Computed values

[r²SCAN molecular dynamics] bare (111) face of Cu, one impact of a neutral 25 eV O atom, normal impact on a slab at 0 K, aimed 0.1 Å away from the topmost Cu, with a top Cu atom 0.10 Å off the incident axis and another Cu, 2.1 Å deep, 1.36 Å off it, signed depth from the topmost host atom, negative outward (remark: one trajectory, not a mean): gain in potential energy (at 0.5 fs) = 0.35 eV, gain in potential energy (at 4.1 fs) = -1.33 eV, gain in potential energy (at 7.6 fs) = -2.82 eV, gain in potential energy (at 12.2 fs) = 19.91 eV, gain in potential energy (at 13.5 fs) = 10.69 eV, gain in potential energy (at 19.1 fs) = -1.57 eV
[r²SCAN molecular dynamics] clean Si0.5Ge0.5(100)-p(2×2) surface with buckled dimers, recoil ejection of Ge from the surface, kick 25° from the outward normal at a random open azimuth to the Ge atom, which has 2 Ge-Ge and 1 Ge-Si bonds to the surface and is outermost, 1.22 nm² cell at 0 K, one trajectory after a recoil of 6.7 eV: gain in potential energy (at 13.9 fs) = 0.83 eV, gain in potential energy (at 28.49 fs) = 2.31 eV, gain in potential energy (at 49.69 fs) = 3.86 eV, gain in potential energy (at 76.74 fs) = 4.83 eV, gain in potential energy (at 108.53 fs) = 5.44 eV, gain in potential energy (at 160.21 fs) = 5.85 eV
[r²SCAN molecular dynamics] clean Si(100)-p(2×2) asymmetric-dimer surface after addition of 13.5 F/nm², one impact of a neutral 25 eV Ar atom, incident along the normal, aimed at a point 0.1 Å from the highest Si atom, on a line that passes 1.30 Å from F 0.8 Å above the top and 1.50 Å from F 0.6 Å above the top, slab at 0 K, depths below the host's highest atom, negative above it (remark: one trajectory, not a mean): gain in potential energy (at 60 fs) = 12.28 eV, gain in potential energy (at 81.4 fs) = 15.34 eV, gain in potential energy (at 102.4 fs) = 14.40 eV, gain in potential energy (at 123.1 fs) = 13.37 eV, gain in potential energy (at 165.1 fs) = 13.65 eV, gain in potential energy (at 542.2 fs) = 7.23 eV
[r²SCAN molecular dynamics] chlorinated monoclinic HfO2(-111), with 2.3 terminal Cl and 6.9 bridging Cl per nm², one impact of a neutral 25 eV Ar atom, incident along the normal, aimed at a point 0.1 Å from the highest Hf atom, on a line that passes 0.10 Å from Hf at the top and 1.27 Å from O 1.5 Å below the top, slab at 0 K, depths below the host's highest atom, negative above it (remark: one trajectory, not a mean): gain in potential energy (at 138.4 fs) = 9.02 eV, gain in potential energy (at 222.4 fs) = 8.70 eV
[r²SCAN molecular dynamics] rearranged form of amorphous Si3N4 with NH2 and NH, one impact of a neutral 15 eV Ar atom, incident along the normal, on a line that passes 1.12 Å from N 4.2 Å below the top and 0.41 Å from Si 5.2 Å below the top, slab at 0 K, depths below the host's highest atom, negative above it (remark: the total energy wasn't well conserved; one trajectory, not a mean; a learned potential made the glass): gain in potential energy (at 1.3 fs) = -0.01 eV, gain in potential energy (at 8.8 fs) = 0.05 eV, gain in potential energy (at 16.3 fs) = 0.24 eV, gain in potential energy (at 23.8 fs) = 0.50 eV, gain in potential energy (at 31.3 fs) = 0.77 eV, gain in potential energy (at 38.8 fs) = 1.63 eV
[r²SCAN molecular dynamics] amorphous SiO2 with 2.1 OSiMe3 and 2.1 OH per nm², recoil ejection of H from the surface, kick along the outward normal to the H atom, which has 1 H-C bond to the surface and is outermost, 1.45 nm² cell at 0 K, one trajectory after a recoil of 4.964 eV (remark: a learned potential made the glass): gain in potential energy (at 1.86 fs) = 1.68 eV, gain in potential energy (at 4.44 fs) = 3.61 eV, gain in potential energy (at 8.74 fs) = 4.34 eV, gain in potential energy (at 20 fs) = 4.51 eV, gain in potential energy (at 42.08 fs) = 4.67 eV
[r²SCAN molecular dynamics] (0001) surface of graphite, one impact of a neutral 14 eV Ar atom, approach at 45° from perpendicular, extrapolated incoming path passing two first-layer C atoms at 1.90 and 0.92 Å, target temperature 0 K, depth increasing inward from the highest host atom (remark: one trajectory, not a mean): gain in potential energy (at 58.6 fs) = 4.93 eV, gain in potential energy (at 70.8 fs) = 4.19 eV, gain in potential energy (at 82.8 fs) = 4.47 eV, gain in potential energy (at 94.8 fs) = 3.87 eV, gain in potential energy (at 106.8 fs) = 4.37 eV, gain in potential energy (at 147.7 fs) = 3.71 eV
[r²SCAN molecular dynamics] bare (100) face of W, one impact of a neutral 8 eV He atom, normally incident, aimed 0.70 Å from a top-layer W atom and 1.57 Å from one 1.5 Å deep, substrate temperature 0 K, depths relative to the highest substrate atom, negative above it (remark: one trajectory, not a mean): gain in potential energy (at 19.9 fs) = 1.22 eV, gain in potential energy (at 23.6 fs) = 0.97 eV, gain in potential energy (at 30.6 fs) = 0.39 eV, gain in potential energy (at 37.5 fs) = 0.26 eV, gain in potential energy (at 44.3 fs) = 0.21 eV, gain in potential energy (at 51.1 fs) = 0.22 eV
[r²SCAN molecular dynamics] bare Pt(111), one impact of a neutral 14.3 eV Xe atom, incident at 45° from the normal, on a line that passes 1.61 Å from Pt at the top and 1.20 Å from Pt at the top, slab at 0 K, depths below the host's highest atom, negative above it (remark: one trajectory, not a mean): gain in potential energy (at 1.3 fs) = -0.07 eV, gain in potential energy (at 16.5 fs) = -0.10 eV, gain in potential energy (at 30.6 fs) = -0.12 eV, gain in potential energy (at 44.7 fs) = -0.03 eV, gain in potential energy (at 59 fs) = 0.63 eV, gain in potential energy (at 73.9 fs) = 2.41 eV
[r²SCAN molecular dynamics] pristine NiO(100), recoil ejection of O from the surface, T = 0 K, cell area A = 1.38 nm², E_recoil = 7.579 eV, outward and ⊥ surface, outermost O bound to 5 substrate Ni atoms, single trajectory: gain in potential energy (at 5.72 fs) = 0.60 eV, gain in potential energy (at 11.86 fs) = 1.98 eV, gain in potential energy (at 17.73 fs) = 3.51 eV, gain in potential energy (at 26.56 fs) = 5.09 eV, gain in potential energy (at 38.09 fs) = 5.90 eV, gain in potential energy (at 49.83 fs) = 6.29 eV
[r²SCAN molecular dynamics] bare Mo(110), one impact of a neutral 25 eV F atom, incident along the normal, on a line that passes 0.87 Å from Mo at the top and 0.84 Å from Mo 2.1 Å below the top, slab at 0 K, depths below the host's highest atom, negative above it (remark: one trajectory, not a mean): gain in potential energy (at 21.7 fs) = 2.30 eV, gain in potential energy (at 27.5 fs) = 5.14 eV, gain in potential energy (at 33.2 fs) = -1.35 eV, gain in potential energy (at 38.4 fs) = 0.13 eV, gain in potential energy (at 48.9 fs) = 4.32 eV, gain in potential energy (at 54.3 fs) = 5.56 eV
[r²SCAN molecular dynamics] bare TiC(100), recoil ejection of C from the surface, kick along the outward normal to the C atom, which has 5 C-Ti bonds to the surface and is outermost, 0.75 nm² cell at 0 K, one trajectory after a recoil of 9.722 eV: gain in potential energy (at 49.72 fs) = 8.28 eV, gain in potential energy (at 64.64 fs) = 8.81 eV
[r²SCAN molecular dynamics] monolayer of MoS2, then modified (added O: 0.7 per nm²), recoil ejection of O from the surface, kick along the outward normal to the O atom, which has 1 O-S bond to the surface and is outermost, 1.40 nm² cell at 0 K, one trajectory after a recoil of 4.231 eV: gain in potential energy (at 8.63 fs) = 2.31 eV, gain in potential energy (at 27.52 fs) = 3.54 eV, gain in potential energy (at 48.52 fs) = 3.57 eV, gain in potential energy (at 72.52 fs) = 3.65 eV